DFT results

With DFT-HSE06, we obtain for Mg5Pb3S4Se2Te2 in I4mm (remark: doubtful: it includes the strain energy of another functional's geometry) a mixing enthalpy with respect to P4mm Pb4S2SeTe and P4mm Mg4S2SeTe of 129.2 meV per atom.